Computed values

We ran hybrid DFT (HSE06) on Ba2TiSnO6 [P4/mmm] (+1.5% biaxial strain parallel to (001), zero out-of-plane strain) and found that its calculated electronic band gap is 3.17 eV.

When CoAg2Al3 [P3m1] (-3% [1-100] uniaxial strain) is calculated with DFT-PBE, the length of lattice vector a is 2.836 Å, the unit cell dimension c is 12.88 Å, the density ρ is 6.429 g/cm³, the average nearest-neighbor distance is 2.609 Å, the d_min(Al–first shell) is 2.425 Å and the longest Al–neighbour distance in the first coordination sphere is 2.942 Å.